| crystal | space group | system | functional | remark | result |
|---|---|---|---|---|---|
| Mn2FeCo | R3m | - | r²SCAN | doubtful | lowest zone-center optical phonon frequency (negative if imaginary) 75.68 cm-1 |
| AgLiCl₂ | I4̄2d, no. 122 | S at the Cl position (SCl), 1 out of 16 | HSE06 | - | calculated largest energy gap near the Fermi level 2.266 eV; calculated energy of the lowest unoccupied state relative to the highest occupied state 1.545 eV; total magnetic moment per cell 1 μ_B; largest atomic spin magnetic moment 0.465 μ_B |
| Al₃In₃P₅As | P1, no. 1 | Cd at the In position (CdIn) (site 2 of 3), 1 out of 6 | r²SCAN | - | energy of substitution 1.26 eV |
| Pd₅YCaSi₂ | P4/mmm, no. 123 | - | HISS | - | N(E) within ~0.4 eV of EF 0.359 states/eV per atom |
| TiSnS4 | P21/c | (001) surface, 12.2 Å film | r²SCAN | - | calculated electronic band gap 0.25 eV |
| Cd₂YSbO₆ | R3, no. 146 | - | DD-r2SCANH | - | calculated largest energy gap near the Fermi level 4.520 eV; calculated energy of the lowest unoccupied state relative to the highest occupied state 4.520 eV |
| B11 AgTi | - | Sc at the Ti position (ScTi), 1 out of 16 | MS-PBEl | doubtful: it includes the strain energy of another functional's geometry | energy of substitution 0.21 eV |
| BeCsBr₃ (010) | Cmc2₁, no. 36 | thickness t = 7.1 Å | N12-SX | - | calculated electronic band gap 5.68 eV |
| Au₂Rb₄O | C2/m, no. 12 | - | vdW-DF-cx | - | average electron effective mass 0.66 m_e |
| V₂Nb₂C₃ | R3m, no. 160 | - | r2SCAN-L | - | N(E) within ~0.4 eV of EF 0.592 states/eV per atom |
| Rb₂P₃ | Fmmm, no. 69 | neutral P vacancy (VP) (site 1 of 2), supercell of 30 atoms | LDA | - | total magnetic moment per cell 0.989 μ_B; largest atomic spin magnetic moment 0.238 μ_B |
| hexagonal InNi₃ | - | - | HSE06 | - | N(E) within ~0.2 eV of EF 0.373 states/eV per atom; spin polarization ratio near the Fermi energy -31.45 %; largest atomic spin magnetic moment 0.621 μ_B |
| Y8CuTe4Se3 | R-3m | neutral Y vacancy (next to 1 Cu, 2 Se and 3 Te), 32-atom cell | r²SCAN | - | mean radial displacement of the defect's first coordination shell (positive outward) -0.029 Å; maximum atomic displacement in the host lattice 0.174 Å |
| TaMn2Si | Fm-3m | (110) surface, 6.2 Å film | HSE06 | - | magnetic moment 0.92 μ_B/atom |
| AlB₂As₃ | P3m1, no. 156 | neutral Al vacancy (VAl), 54-atom cell, μi = μi(pure element) | TPSS | doubtful: it includes the strain energy of another functional's geometry | defect formation enthalpy ΔHf 0.47 eV |
| Ca₆O₅F | C2/m, no. 12 | - | HSE06 | - | N(E) within ~0.4 eV of EF 0.170 states/eV per atom |
| InSc₃Y₄N₈ | R3m, no. 160 | neutral N vacancy (VN) (site 1 of 8), supercell of 48 atoms | r²SCAN | - | mean radial displacement of the defect's first coordination shell (positive outward) 0.051 Å; maximum atomic displacement in the host lattice 0.089 Å |
| Zn₅Mg₂Te₇ | Imm2, no. 44 | Cu at the Zn position (CuZn) (site 2 of 3), 1 out of 10 | PBEsol | - | calculated largest energy gap near the Fermi level 1.220 eV; calculated energy of the lowest unoccupied state relative to the highest occupied state 0.000 eV |
| InScN₂ | Pm, no. 6 | Si at the In position (SiIn) (site 1 of 3), 1 out of 6 | HSE06 | doubtful: it includes the strain energy of another functional's geometry | energy of substitution 0.31 eV |
| Ni₂CoRuSi₈ | I4/mmm, no. 139 | neutral Ru-on-Si antisite defect (RuSi) (site 1 of 2), supercell of 24 atoms | HISS | - | N(E) within ~0.4 eV of EF 0.198 states/eV per atom |
| KRb₂TeH | P4/mmm, no. 123 | As at the Te position (AsTe), 1 out of 8 | MS0 | doubtful: differences from other cells or methods may come from unequal k-meshes, smearings or other settings | largest atomic spin magnetic moment 0.331 μ_B |
| Y4MnRe5Ni2Si8 | I-42m | - | r²SCAN | - | N(E) within ~0.4 eV of EF 0.562 states/eV per atom; spin polarization ratio near the Fermi energy -4.29 %; largest atomic spin magnetic moment 3.172 μ_B; enthalpy of mixing ΔH_mix from the P4̄m2 end members Y₂Mn₃NiSi₄ and Y₂Re₃NiSi₄ -11.22 meV per atom |
| Na₂KAsI₆ | R3, no. 146 | neutral K-on-Na antisite defect (KNa) (site 2 of 2), supercell of 40 atoms | HSE06 | - | calculated largest energy gap near the Fermi level 3.360 eV; calculated energy of the lowest unoccupied state relative to the highest occupied state 3.360 eV |
| Cu₃Si (0001) | P6₃/mmc, no. 194 | thickness t = 8.1 Å | HSE06 | - | calculated electronic band gap 0.00 eV |